Calculated properties

* gaseous TaF5(thf)⁻, doublet, anion of: pentafluoro(tetrahydrofuran)tantalum: ωB97X-D3(BJ) net Hirshfeld charge on the Ta atom 0.55 e, lowest Hirshfeld partial charge on any F atom -0.35 e, most positive stockholder (Hirshfeld) charge of any F atom -0.28 e, Hirshfeld charge on the tetrahydrofuran ligand 0.08 e, Hirshfeld spin population on the Ta atom 0.80, lowest Hirshfeld spin population (Nα − Nβ) on one F atom 0.00